Relaxed structures from a DFT study of these cases:
- an O vacancy with added S near the interface of monoclinic HfO2(001) on amorphous SiO2
- an O vacancy near the interface of monoclinic HfO2(001) on amorphous SiO2

They can include metastable forms and reference structures, such as a clean host or a free molecule. Learned potentials proposed many of the starting structures, and made any amorphous part.

A periodic cell (Hf50O177SSi39, charge +4), relaxed in HSE06:
267
Lattice="11.4649 0 0 0.1224 11.5557 0 0 0 26.6217" pbc="T T T"
O 0.537 4.077 0.041
O 10.491 1.83 0.09
O 2.901 8.64 0.083
O 7.953 8.838 0.083
O 3.441 11.314 0.092
O 1.214 6.741 0.23
O 6.124 4.135 0.3
O 2.793 2.284 0.523
O 9.648 5.287 0.538
O 0.61 9.301 0.504
O 7.452 0.244 0.634
Hf 5.689 11.384 0.592
O 5.493 6.976 0.741
Hf 3.575 6.773 0.88
Hf 10.013 9.011 0.926
Hf 0.784 2.235 1.185
Hf 7.741 4.495 1.204
Hf 9.131 0.787 1.369
Hf 4.699 3.184 1.352
Hf 2.403 10.091 1.529
Hf 0.132 5.59 1.553
Hf 6.844 7.989 1.622
O 1.192 0.306 1.793
O 8.289 2.69 1.802
O 3.597 4.912 1.778
O 5.834 9.707 1.851
O 10.641 7.359 2.016
O 5.466 1.477 2.377
O 10.139 10.696 2.404
O 0.906 3.779 2.54
O 7.76 6.167 2.454
O 3.274 8.346 2.572
O 10.823 1.756 2.728
O 8.618 8.673 2.702
O 6.298 4.046 2.815
O 3.853 10.964 2.777
O 1.636 6.27 2.877
O 3.519 2.844 3.243
O 10.335 5.124 3.245
O 8.158 0.562 3.288
O 1.267 9.731 3.321
O 5.897 7.572 3.472
Hf 7.136 2.289 3.623
Hf 0.33 11.543 3.616
Hf 2.612 4.612 3.665
Hf 9.492 6.963 3.666
Hf 4.846 9.326 3.668
Hf 3.975 1.049 3.987
Hf 8.676 10.293 4.047
Hf 10.853 3.351 4.115
Hf 6.298 5.69 4.134
Hf 1.766 7.914 4.125
O 1.943 0.75 4.449
O 6.658 10.039 4.431
O 8.847 3.057 4.492
O 4.297 5.402 4.512
O 11.226 7.585 4.584
O 5.856 1.298 5.039
O 1.3 3.598 5.13
O 8.178 5.93 5.116
O 10.546 10.527 5.058
O 3.663 8.229 5.166
O 11.146 1.452 5.323
O 4.376 10.699 5.311
O 6.577 3.766 5.374
O 8.93 8.369 5.371
O 2.046 6.06 5.458
O 8.285 11.274 5.924
O 3.594 1.984 5.954
O 10.488 4.382 5.968
O 5.923 6.596 6.076
O 1.404 8.894 6.086
Hf 1.594 1.716 6.24
Hf 6.304 10.977 6.226
Hf 8.466 4.069 6.285
Hf 10.848 8.617 6.313
Hf 3.911 6.35 6.356
Hf 9.894 0.428 6.649
Hf 3.191 9.693 6.628
Hf 5.329 2.731 6.681
Hf 7.683 7.346 6.741
Hf 0.743 5.052 6.764
O 8.95 2.242 7.102
O 4.321 4.495 7.142
O 6.643 9.107 7.084
O 2.066 11.322 7.108
O 11.292 6.844 7.259
O 6.221 1.03 7.665
O 10.915 10.29 7.657
O 1.633 3.347 7.754
O 8.541 5.685 7.767
O 0.078 1.321 7.932
O 3.768 8.059 7.898
O 4.749 10.532 7.896
O 7.004 3.637 7.966
O 9.344 8.204 8.024
O 2.452 5.888 8.079
O 8.86 0.123 8.496
O 4.362 2.413 8.599
O 11.168 4.751 8.669
O 6.582 7.034 8.714
Hf 7.896 1.891 8.841
Hf 3.306 4.086 8.919
Hf 5.656 8.825 8.885
Hf 0.981 11.228 8.882
Hf 10.195 6.518 9.038
Hf 4.715 0.541 9.263
Hf 9.376 9.869 9.259
Hf 0.106 2.904 9.362
Hf 7.047 5.185 9.382
O 2.685 0.422 9.538
Hf 2.478 7.243 9.566
O 7.414 9.622 9.618
O 2.259 9.419 9.715
O 9.587 2.49 9.848
O 5.029 4.856 9.875
O 0.488 7.255 9.968
O 11.185 10.121 10.19
O 6.594 0.836 10.27
O 8.895 5.373 10.347
O 2.026 2.989 10.365
O 0.366 1.041 10.5
O 7.273 3.283 10.518
O 5.215 10.181 10.466
O 2.713 5.444 10.625
O 4.343 7.626 10.591
O 9.537 7.899 10.827
O 8.993 10.978 11.086
O 4.322 1.396 11.181
S 1.859 9.984 11.182
O 11.218 3.801 11.269
Hf 2.311 1.113 11.418
Hf 7.113 10.632 11.438
Hf 9.163 3.682 11.549
O 6.653 5.977 11.598
Hf 4.673 5.705 11.693
Hf 6.132 2.202 11.824
Hf 11.352 8.28 11.834
Hf 10.591 0.065 11.864
Hf 1.555 4.354 12.044
O 3.156 10.295 11.982
O 6.862 8.658 12.087
Hf 4.823 8.981 12.171
Hf 8.255 7.018 12.354
O 1.726 7.421 12.37
O 4.899 3.759 12.534
O 10.828 9.913 12.739
O 7.274 0.738 12.851
O 9.686 1.693 12.856
O 2.51 2.71 12.897
O 0.901 0.509 13.027
O 7.642 3.12 13.022
O 9.298 5.122 12.988
O 5.585 10.63 13.102
O 3.053 5.362 13.174
O 4.235 7.425 13.246
O 10.47 7.2 13.293
O 0.468 5.047 13.488
Si 3.944 2.968 13.636
Si 2.684 6.909 13.567
O 4.797 1.55 13.694
Si 8.278 1.77 13.689
Si 10.533 5.675 13.931
O 1.578 9.807 14.241
O 7.999 7.185 14.27
Si 5.119 0.048 14.354
Si 0.902 11.287 14.468
O 2.194 7.384 15.022
O 10.852 11.139 15.042
O 3.829 3.544 15.075
O 3.995 10.923 15.054
O 8.2 1.758 15.294
O 6.23 0.249 15.455
O 10.372 5.32 15.484
Si 1.566 8.799 15.534
O 8.96 9.265 15.509
O 1.653 0.442 15.631
Si 8.241 7.814 15.751
O 11.486 8.73 15.951
Si 10.352 9.902 16.016
Si 6.914 1.444 16.31
Si 2.964 11.096 16.302
O 5.968 2.762 16.394
O 6.797 7.941 16.411
Si 4.578 3.612 16.521
O 2.441 9.593 16.649
O 4.766 5.186 16.757
O 9.105 6.973 16.839
Si 10.275 5.871 17.03
O 3.492 0.331 17.518
O 3.523 2.968 17.531
O 0.207 6.557 17.454
O 10.225 10.456 17.494
O 4.604 7.747 17.625
O 7.204 0.851 17.766
Si 6.101 8.368 17.801
Si 4.223 6.193 17.924
O 6.333 9.956 17.865
O 2.646 6.039 18.093
O 10.002 4.749 18.187
Si 3.097 1.668 18.382
O 1.523 1.614 18.671
Si 1.216 6.414 18.718
Si 7.032 11.113 18.758
Si 10.062 10.638 19.091
O 5.014 5.697 19.232
O 6.681 7.728 19.177
O 8.469 10.71 19.384
O 10.722 0.42 19.494
O 1.324 7.781 19.543
O 3.995 1.709 19.693
Si 10.725 4.421 19.652
O 0.646 5.252 19.673
Si 0.405 1.487 19.85
O 11.086 2.883 19.905
O 10.752 9.408 19.879
O 5.941 11.368 19.905
Si 6.173 6.461 20.051
O 7.41 5.481 20.318
O 1.811 10.165 20.447
Si 0.731 8.948 20.464
Si 4.819 0.778 20.718
O 9.812 4.857 20.908
O 1.196 1.041 21.212
O 5.842 1.707 21.529
Si 8.349 5.003 21.541
O 5.484 6.838 21.476
O 3.671 0.003 21.585
Si 2.189 11.262 21.593
O 5.252 4.199 21.965
O 0.558 8.484 22.014
O 7.77 3.582 22.124
Si 6.27 3.002 22.359
Si 5.05 5.7 22.539
O 8.323 6.151 22.711
O 1.695 10.616 23.022
O 3.552 5.803 23.074
Si 0.753 9.319 23.381
O 5.997 5.828 23.848
O 6.072 2.492 23.901
Si 7.401 6.572 23.981
O 10.783 9.768 23.964
O 7.15 8.142 24.236
O 10.157 0.677 24.314
O 1.707 4.68 24.348
O 11.243 2.973 24.402
Si 3.224 5.153 24.518
O 8.29 10.414 24.482
O 3.535 1.413 24.579
O 1.349 8.393 24.579
O 10.704 5.481 24.758
Si 9.822 10.749 24.776
Si 4.811 2.42 24.874
O 4.121 3.866 24.95
Si 0.335 4.346 25.041
Si 11.097 1.604 25.185
Si 7.295 9.393 25.246
O 8.13 6.006 25.335
O 1.131 1.094 25.707
O 3.46 6.202 25.675
O 5.957 10.17 25.681
Si 9.679 6.184 25.769
Si 2.773 1.09 25.967
O 10.155 7.685 26.026
Si 1.403 8.211 26.168
O 5.206 1.803 26.357
O 9.974 10.76 26.41

A periodic cell (Hf50O177SSi39, charge +3, net moment 1 μB), relaxed in HSE06:
267
Lattice="11.4649 0 0 0.1224 11.5557 0 0 0 26.6217" pbc="T T T"
O 0.539 4.061 0.049
O 10.499 1.814 0.102
O 2.896 8.622 0.1
O 7.947 8.819 0.102
O 3.453 11.303 0.108
O 1.203 6.722 0.223
O 6.139 4.125 0.314
O 2.796 2.274 0.526
O 9.642 5.276 0.532
O 0.605 9.289 0.512
O 7.459 0.234 0.63
Hf 5.695 11.374 0.629
O 5.478 6.975 0.769
Hf 3.564 6.754 0.912
Hf 10.009 8.995 0.947
Hf 0.791 2.215 1.202
Hf 7.751 4.474 1.228
Hf 9.132 0.772 1.385
Hf 4.711 3.166 1.373
Hf 2.408 10.074 1.547
Hf 0.133 5.569 1.564
Hf 6.828 7.989 1.658
O 1.198 0.292 1.796
O 8.3 2.67 1.818
O 3.604 4.884 1.776
O 5.83 9.709 1.887
O 10.639 7.339 2.017
O 5.467 1.443 2.384
O 10.132 10.678 2.409
O 0.908 3.759 2.543
O 7.752 6.151 2.467
O 3.281 8.33 2.59
O 10.826 1.733 2.738
O 8.618 8.655 2.717
O 6.305 4.014 2.828
O 3.839 10.937 2.816
O 1.652 6.248 2.856
O 3.525 2.822 3.242
O 10.327 5.096 3.235
O 8.149 0.541 3.287
O 1.244 9.706 3.291
O 5.898 7.563 3.503
Hf 0.332 11.525 3.63
Hf 7.137 2.266 3.651
Hf 2.614 4.591 3.677
Hf 9.495 6.943 3.678
Hf 4.829 9.317 3.736
Hf 3.964 1.027 4.018
Hf 10.856 3.331 4.129
Hf 6.316 5.671 4.144
Hf 1.768 7.904 4.124
Hf 8.668 10.284 4.072
O 1.933 0.746 4.446
O 8.849 3.027 4.51
O 4.319 5.373 4.492
O 6.652 10.021 4.456
O 11.225 7.532 4.588
O 5.853 1.281 5.053
O 1.292 3.599 5.119
O 8.208 5.904 5.124
O 10.543 10.516 5.06
O 3.643 8.205 5.193
O 11.145 1.442 5.337
O 6.584 3.742 5.388
O 2.059 6.036 5.442
O 8.94 8.353 5.376
O 4.365 10.668 5.38
O 3.589 2.006 5.933
O 8.281 11.281 5.925
O 10.49 4.371 5.971
O 1.373 8.926 5.976
O 5.963 6.553 6.074
Hf 1.589 1.691 6.266
Hf 8.471 4.049 6.304
Hf 3.944 6.331 6.341
Hf 10.851 8.599 6.314
Hf 6.286 10.953 6.257
Hf 9.908 0.406 6.675
Hf 5.319 2.709 6.693
Hf 0.75 5.04 6.758
Hf 7.708 7.321 6.76
Hf 3.11 9.617 6.761
O 8.975 2.238 7.133
O 6.699 9.095 7.098
O 2.123 11.386 7.096
O 4.336 4.484 7.156
O 11.317 6.835 7.272
O 6.208 1.027 7.682
O 1.63 3.342 7.738
O 10.886 10.261 7.655
O 8.566 5.648 7.792
O 4.015 7.912 7.824
O 0.101 1.257 7.956
O 7.005 3.62 7.987
O 9.356 8.173 8.028
O 4.778 10.502 7.954
O 2.448 5.909 8.054
O 8.834 0.103 8.491
O 4.276 2.368 8.578
O 11.174 4.717 8.687
O 6.647 7.027 8.731
O 2.062 9.242 8.661
Hf 7.903 1.873 8.847
Hf 3.297 4.113 8.912
Hf 5.692 8.812 8.885
Hf 1.078 11.04 8.899
Hf 10.244 6.517 9.06
Hf 4.692 0.537 9.293
Hf 0.107 2.841 9.338
Hf 9.386 9.846 9.26
Hf 7.076 5.183 9.399
Hf 2.498 7.404 9.41
O 7.417 9.638 9.643
O 2.709 0.24 9.699
O 9.598 2.454 9.871
O 5.058 4.797 9.876
O 0.533 7.24 9.979
O 11.166 10.095 10.218
O 6.567 0.847 10.282
O 2.016 3.009 10.332
O 8.905 5.403 10.418
O 0.439 0.958 10.52
O 7.305 3.285 10.541
O 5.215 10.142 10.549
O 2.74 5.462 10.604
O 4.338 7.653 10.564
O 9.588 7.934 10.775
O 8.99 11.044 11.062
O 4.31 1.486 11.175
O 11.23 3.752 11.284
O 1.768 9.837 11.38
Hf 7.136 10.671 11.445
Hf 2.287 1.214 11.454
Hf 9.192 3.647 11.577
O 6.617 6.077 11.581
Hf 4.641 5.681 11.655
Hf 6.127 2.232 11.826
Hf 11.459 8.395 11.762
Hf 10.61 0.036 11.852
Hf 1.55 4.423 11.991
O 7.062 8.707 12.149
Hf 5.05 8.805 12.179
S 2.954 10.288 12.245
Hf 8.365 6.999 12.305
O 1.718 7.466 12.436
O 4.922 3.789 12.572
O 10.787 9.925 12.781
O 7.234 0.743 12.874
O 9.66 1.685 12.854
O 2.506 2.785 12.892
O 7.632 3.124 13.048
O 9.325 5.088 13.014
O 0.829 0.597 13.09
O 5.536 10.591 13.12
O 3.047 5.377 13.174
O 10.477 7.203 13.167
O 4.272 7.384 13.28
O 0.497 5.083 13.476
Si 3.939 2.998 13.642
Si 2.697 6.926 13.584
O 4.769 1.559 13.691
Si 8.262 1.766 13.696
Si 10.564 5.716 13.896
O 8.051 7.147 14.248
Si 5.088 0.052 14.346
O 1.523 9.886 14.289
Si 0.832 11.369 14.52
O 2.231 7.442 15.042
O 3.812 3.537 15.096
O 3.938 10.981 15.057
O 10.798 11.169 15.107
O 8.18 1.74 15.304
O 6.19 0.245 15.461
O 10.424 5.4 15.465
O 8.938 9.253 15.517
Si 1.555 8.833 15.55
O 1.599 0.496 15.69
Si 8.233 7.787 15.723
O 11.471 8.733 15.946
Si 10.321 9.891 16.032
Si 6.893 1.432 16.311
Si 2.926 11.143 16.319
O 5.955 2.757 16.413
O 6.78 7.921 16.378
Si 4.571 3.617 16.53
O 2.413 9.637 16.673
O 4.761 5.193 16.754
O 9.076 6.964 16.849
Si 10.278 5.896 17.018
O 3.485 0.358 17.533
O 0.185 6.604 17.485
O 10.195 10.405 17.527
O 3.519 2.996 17.559
O 4.598 7.75 17.62
O 7.193 0.836 17.767
Si 6.108 8.348 17.78
Si 4.208 6.199 17.915
O 6.356 9.932 17.867
O 2.628 6.055 18.081
O 10.018 4.745 18.157
Si 3.093 1.691 18.401
O 1.519 1.632 18.687
Si 1.206 6.425 18.729
Si 7.025 11.104 18.763
Si 10.05 10.627 19.116
O 4.982 5.694 19.23
O 6.68 7.696 19.156
O 8.457 10.722 19.417
O 10.723 0.412 19.489
Si 10.718 4.42 19.632
O 1.325 7.78 19.573
O 3.989 1.724 19.714
O 0.644 5.245 19.666
Si 0.394 1.488 19.856
O 11.066 2.88 19.903
O 10.742 9.408 19.919
O 5.915 11.359 19.894
Si 6.156 6.442 20.041
O 7.384 5.45 20.302
Si 0.728 8.949 20.489
O 1.803 10.169 20.46
Si 4.814 0.779 20.724
O 9.795 4.864 20.879
O 1.182 1.043 21.22
O 5.853 1.697 21.528
Si 8.337 5 21.528
O 5.476 6.823 21.469
O 3.663 0.009 21.591
Si 2.18 11.267 21.606
O 5.248 4.186 21.971
O 0.567 8.48 22.035
O 7.769 3.58 22.126
Si 6.27 2.994 22.368
Si 5.047 5.69 22.544
O 8.312 6.163 22.679
O 1.69 10.621 23.033
O 3.554 5.798 23.088
Si 0.753 9.319 23.403
O 6.007 5.824 23.841
O 6.076 2.475 23.904
Si 7.407 6.576 23.971
O 10.778 9.764 23.968
O 7.147 8.141 24.24
O 10.156 0.667 24.328
O 11.249 2.958 24.413
O 1.717 4.659 24.358
Si 3.231 5.144 24.536
O 8.287 10.402 24.499
O 3.543 1.401 24.591
O 1.355 8.395 24.592
O 10.719 5.473 24.762
Si 9.818 10.739 24.794
Si 4.819 2.409 24.888
O 4.138 3.858 24.945
Si 0.343 4.332 25.053
Si 11.104 1.589 25.2
O 8.148 5.997 25.303
Si 7.291 9.383 25.271
O 1.139 1.072 25.706
O 3.464 6.19 25.694
O 5.954 10.157 25.705
Si 9.685 6.178 25.769
Si 2.78 1.075 25.98
O 10.153 7.68 26.025
Si 1.399 8.198 26.183
O 5.215 1.796 26.368
O 9.976 10.744 26.422

A periodic cell (Hf50O177SSi39, charge +2), relaxed in HSE06:
267
Lattice="11.4649 0 0 0.1224 11.5557 0 0 0 26.6217" pbc="T T T"
O 10.504 1.81 0.105
O 0.535 4.062 0.052
O 2.893 8.625 0.092
O 7.951 8.826 0.108
O 3.459 11.31 0.098
O 1.194 6.723 0.218
O 6.155 4.133 0.318
O 2.799 2.281 0.527
O 9.646 5.28 0.531
O 0.604 9.293 0.503
O 7.462 0.238 0.637
Hf 5.696 11.384 0.661
O 5.474 6.994 0.761
Hf 3.564 6.764 0.929
Hf 10.014 8.999 0.959
Hf 0.795 2.217 1.209
Hf 7.764 4.473 1.239
Hf 9.135 0.773 1.398
Hf 4.728 3.175 1.388
Hf 2.413 10.083 1.539
Hf 0.14 5.57 1.571
Hf 6.836 7.981 1.665
O 1.202 0.297 1.786
O 8.311 2.669 1.821
O 3.624 4.891 1.776
O 5.853 9.711 1.893
O 10.647 7.341 2.015
O 5.481 1.442 2.385
O 10.137 10.679 2.409
O 0.92 3.76 2.545
O 7.757 6.153 2.464
O 3.292 8.34 2.577
O 10.834 1.733 2.741
O 8.627 8.654 2.724
O 6.314 4.012 2.832
O 1.673 6.25 2.838
O 3.858 10.947 2.79
O 3.547 2.833 3.244
O 10.337 5.098 3.233
O 8.159 0.543 3.296
O 1.248 9.713 3.262
O 5.9 7.563 3.498
Hf 0.344 11.532 3.638
Hf 7.149 2.271 3.672
Hf 2.63 4.599 3.685
Hf 9.508 6.948 3.69
Hf 4.842 9.326 3.732
Hf 3.979 1.03 4.024
Hf 10.871 3.335 4.14
Hf 1.777 7.914 4.113
Hf 8.678 10.285 4.086
Hf 6.323 5.674 4.158
O 1.944 0.765 4.427
O 8.866 3.03 4.507
O 4.329 5.376 4.498
O 6.664 10.016 4.458
O 11.238 7.526 4.584
O 5.868 1.287 5.054
O 1.316 3.611 5.113
O 8.221 5.909 5.113
O 10.552 10.532 5.06
O 3.654 8.216 5.181
O 11.158 1.45 5.34
O 4.376 10.688 5.35
O 6.602 3.748 5.391
O 2.076 6.052 5.435
O 8.972 8.36 5.383
O 3.605 2.013 5.929
O 1.371 8.973 5.896
O 8.287 11.277 5.936
O 10.515 4.363 5.974
O 5.974 6.562 6.071
Hf 1.603 1.714 6.268
Hf 8.491 4.046 6.317
Hf 10.877 8.601 6.324
Hf 6.288 10.946 6.268
Hf 3.949 6.341 6.361
Hf 9.907 0.413 6.687
Hf 5.33 2.72 6.711
Hf 3.109 9.627 6.735
Hf 0.783 5.047 6.77
Hf 7.731 7.317 6.765
O 8.976 2.227 7.132
O 6.722 9.091 7.089
O 2.137 11.413 7.061
O 4.351 4.496 7.152
O 11.34 6.838 7.259
O 6.218 1.022 7.681
O 1.654 3.341 7.734
O 10.881 10.272 7.665
O 8.603 5.64 7.755
O 4.011 7.95 7.817
O 4.787 10.496 7.922
O 0.109 1.268 7.954
O 7.025 3.613 7.983
O 2.469 5.925 8.06
O 9.39 8.176 8.053
O 8.864 0.096 8.528
O 1.927 9.223 8.471
O 4.302 2.394 8.591
O 11.216 4.723 8.674
O 6.717 7.019 8.689
Hf 1.076 11.064 8.848
Hf 7.912 1.864 8.874
Hf 3.319 4.154 8.938
Hf 5.733 8.786 8.897
Hf 10.27 6.507 9.065
Hf 4.707 0.532 9.274
Hf 9.429 9.839 9.315
Hf 0.129 2.855 9.356
Hf 7.102 5.173 9.397
Hf 2.514 7.516 9.42
O 2.699 0.246 9.653
O 7.459 9.606 9.654
O 9.618 2.45 9.864
O 5.082 4.812 9.862
O 0.527 7.263 9.996
O 6.588 0.842 10.285
O 2.03 3.037 10.338
O 8.967 5.345 10.33
O 11.281 10.068 10.285
O 4.608 7.557 10.434
O 0.436 0.964 10.543
O 7.317 3.268 10.53
O 5.251 10.24 10.462
O 2.772 5.523 10.633
O 9.551 7.932 10.828
O 2.878 9.152 10.826
O 9.01 10.971 11.118
O 4.3 1.426 11.18
O 11.238 3.777 11.276
Hf 2.291 1.188 11.447
Hf 7.114 10.588 11.482
Hf 9.19 3.666 11.559
Hf 4.688 5.774 11.634
O 6.711 5.961 11.553
Hf 6.123 2.211 11.819
Hf 11.374 8.336 11.837
Hf 10.628 0.016 11.898
Hf 1.556 4.469 12.007
Hf 4.595 9.064 12.008
S 2.286 10.1 12.039
O 6.859 8.674 12.133
Hf 8.223 7.077 12.358
O 4.924 3.814 12.521
O 1.56 7.328 12.508
O 10.784 9.905 12.843
O 7.226 0.704 12.877
O 9.662 1.653 12.864
O 2.507 2.8 12.876
O 7.628 3.092 13.033
O 9.269 5.093 12.994
O 4.17 7.461 13.122
O 5.431 10.644 13.075
O 0.814 0.633 13.184
O 3.06 5.375 13.235
O 10.389 7.204 13.253
O 0.436 5.034 13.498
Si 3.942 3.06 13.607
Si 2.667 6.925 13.596
O 4.787 1.621 13.675
Si 8.253 1.735 13.681
Si 10.501 5.683 13.898
Si 5.038 0.096 14.313
O 7.952 7.126 14.301
O 1.511 9.978 14.418
Si 0.798 11.435 14.625
O 3.819 3.557 15.084
O 2.274 7.509 15.057
O 3.864 11.116 15.057
O 10.755 11.184 15.177
O 8.16 1.725 15.293
O 6.147 0.243 15.441
O 10.342 5.34 15.468
O 8.954 9.208 15.514
Si 1.581 8.879 15.612
O 1.532 0.552 15.829
Si 8.208 7.772 15.756
O 11.5 8.75 16.035
Si 10.312 9.872 16.066
Si 6.865 1.425 16.284
O 5.945 2.763 16.413
O 6.774 7.935 16.44
Si 2.908 11.199 16.363
Si 4.567 3.632 16.516
O 2.459 9.672 16.733
O 4.756 5.209 16.764
O 9.057 6.941 16.875
Si 10.243 5.852 17.013
O 0.175 6.533 17.451
O 3.488 0.395 17.584
O 3.512 3.03 17.559
O 10.109 10.358 17.563
O 7.173 0.84 17.747
O 4.582 7.76 17.659
Si 6.087 8.367 17.823
Si 4.198 6.204 17.93
O 6.332 9.949 17.904
O 2.618 6.064 18.104
O 9.984 4.722 18.177
Si 3.086 1.741 18.421
O 1.51 1.692 18.711
Si 1.176 6.412 18.715
Si 7 11.139 18.772
Si 10.009 10.643 19.139
O 4.971 5.697 19.247
O 6.657 7.719 19.203
O 10.719 0.423 19.45
O 1.241 7.784 19.539
O 8.423 10.779 19.463
Si 10.694 4.418 19.647
O 3.966 1.796 19.749
O 0.625 5.237 19.668
Si 0.375 1.499 19.858
O 11.03 2.88 19.943
O 5.881 11.414 19.888
O 10.695 9.441 19.974
Si 6.137 6.451 20.064
O 7.367 5.459 20.319
Si 0.69 8.948 20.49
O 1.782 10.155 20.455
Si 4.784 0.818 20.734
O 9.782 4.885 20.895
O 1.148 1.028 21.221
Si 8.323 5.014 21.542
O 5.456 6.831 21.491
O 3.634 0.02 21.578
O 5.828 1.707 21.564
Si 2.156 11.258 21.598
O 5.243 4.198 21.995
O 0.56 8.463 22.035
O 7.763 3.589 22.135
Si 6.265 3.006 22.391
Si 5.036 5.7 22.569
O 8.295 6.179 22.69
O 1.678 10.609 23.026
O 3.542 5.805 23.106
Si 0.742 9.308 23.401
O 6.09 2.494 23.929
O 5.997 5.839 23.862
Si 7.399 6.592 23.988
O 10.766 9.758 23.96
O 10.165 0.662 24.328
O 7.137 8.156 24.253
O 11.235 2.961 24.418
O 1.713 4.648 24.364
O 8.284 10.41 24.504
O 3.555 1.415 24.595
Si 3.221 5.147 24.554
O 1.348 8.389 24.588
O 10.716 5.477 24.762
Si 9.818 10.738 24.797
Si 4.827 2.421 24.907
O 4.142 3.87 24.953
Si 0.335 4.332 25.06
Si 11.106 1.589 25.204
O 8.149 6.009 25.31
Si 7.288 9.398 25.288
O 1.147 1.079 25.694
O 3.45 6.194 25.707
O 5.953 10.173 25.72
Si 9.688 6.187 25.774
Si 2.785 1.085 25.982
O 10.152 7.689 26.023
Si 1.395 8.198 26.182
O 5.221 1.807 26.381
O 9.979 10.743 26.421
